Computed values

HSE06@PBE predicts that CsKSnCl6 (I-4m2) has a theoretical electronic band gap of 3.88 eV.
PBE0@PBE predicts that an atomically thin sheet of GeSb2Te4 (remark: doubtful) has a conduction band minimum below the vacuum level of 3.86 eV.
PBE predicts that the Sr-Pt-Cd compound Sr2Pt5Cd5 (P-6m2) has a formation energy per atom of -0.46 eV atom⁻¹.
PBE predicts that Al4P2AsSb (Cm) has a formation energy per atom of -0.43 eV atom⁻¹.
PBE+D3(BJ) gives LiLa4AgO8 (Cmmm) (remark: doubtful: it includes the strain energy of another functional's geometry) a formation energy per atom of -2.66 eV atom⁻¹.
LDA predicts that simple cubic Sn has a B0 of 57 GPa. Experimentally, Sn (I41/amd) has a bulk modulus of 58.2 GPa (cast).
HSE06 predicts that an atomically thin sheet of GeBiSbSe4 has an E_vac − E_VBM of 5.90 eV.
WC gives hafnium vanadium nitride (HfVN2) (P4/mmm) (ferromagnetic configuration) (remark: doubtful: it includes the strain energy of another functional's geometry) a formation energy per atom of -1.47 eV atom⁻¹.
PBE+D3(BJ) gives W4S5Te3 (Cm) (-3.6% biaxial strain in the (100) plane) (remark: doubtful: the gap is so narrow that the bands may be crossed or inverted) a theoretical minimum direct energy gap of 0.825 eV.
PBE gives Al2PAs (R-3m) (+2% biaxial strain parallel to (0001)) a lattice constant a of 3.709 Å, a unit cell dimension c of 17.92 Å, a density ρ of 3.729 g/cm^3, an average nearest-neighbor distance of 2.589 Å, a minimum distance from P to its nearest neighbors of 2.567 Å and a maximum distance from P to its first-shell neighbors of 2.567 Å.
SCAN predicts that Nb has a DOS near EF (about ±0.2 eV) of 1.485 states/eV per atom, an average vF of 5.709 10⁵ m/s, a second-order elastic constant C11 of 245.7 GPa, a second-order elastic constant C12 of 141.2 GPa and a second-order elastic constant C44 of -5.93 GPa. In the lab, Nb (Im-3m) shows a C11 of 245.5 GPa (single crystal, 298 K), a C12 of 134.5 GPa (bcc, single crystal, 300 K, adiabatic) and a C44 of 28 GPa (bcc, single crystal, ultrasonic).
PET-OMat-S (machine-learned potential) gives hafnium molybdenum nitride (Hf3MoN2) (Amm2) (+2.4% uniaxial strain parallel to [001]) an energy relative to the unstrained structure of 7.441 meV per atom and a uniaxial stress (tension positive) of 5.871 GPa.
optB88-vdW predicts that cubic perovskite TiBaO3 (remark: doubtful) has an orientationally averaged effective hole mass (harmonic average) of 1.136 m_0.
PBEsol gives GaB4P5 (Cm) a formation energy per atom of -0.31 eV atom⁻¹.
PET-MAD-S 1.6 (machine-learned potential) gives Hf2TiN3 (Immm) (-1.5% biaxial strain in the (010) plane) an energy relative to the unstrained structure of 9.143 meV per atom and a mean in-plane stress (negative in compression) of -9.333 GPa.
r2SCAN gives zirconium titanium silicide (ZrTiSi2) (P-6m2) (remark: doubtful) an average vF of 3.923 10⁵ m/s.
PBE+D3(BJ) predicts that LiZr4N4Cl4 (R-3m) (+1.5% biaxial strain in the (0001) plane, other dimensions held) has a DOS near EF (about ±0.4 eV) of 0.149 states/eV per atom, an energy relative to the unstrained structure of 5.695 meV per atom and a mean in-plane stress (negative in compression) of 3.733 GPa.
MACE-MPA-0 (machine-learned potential) predicts that barium tin zirconium oxide (BaSnZr2O6) (P4/mmm) has a cell volume per atom of 15.1 A^3/atom.
PBEsol predicts that Si5C3Ge2 (I-4m2) (-1.6% biaxial strain parallel to (001)) has a lattice constant a of 3.260 Å, a unit cell dimension c of 25.45 Å, a density ρ of 3.950 g/cm^3, an average nearest-neighbor distance of 2.000 Å, a minimum distance from Ge to its nearest neighbors of 2.321 Å and a maximum distance from Ge to its first-shell neighbors of 2.323 Å.
CHGNet 0.3.0 (machine-learned potential) predicts that the Ca-Mg-Co compound CaMg9Co2 (P6/mmm) (-1.6% uniaxial strain parallel to [1-100]) has a cell volume per atom of 21.9 A^3/atom.
rev-vdW-DF2 gives the Ta-Nb-Mo compound TaNbMo3 (Cm) a cell volume per atom of 16.4 A^3/atom.
MACE-MPA-0 (machine-learned potential) gives zinc mercury sulfide (ZnHg4S5) (I-4m2) a B0 of 51 GPa.
MACE-MPA-0 (machine-learned potential) gives TiSi2O6 (C2) a cell volume per atom of 15.2 A^3/atom.
LDA gives FeNiBi2 (Cmmm) (+2.4% uniaxial strain along [100]) a magnetization M of 0.61 μ_B/atom.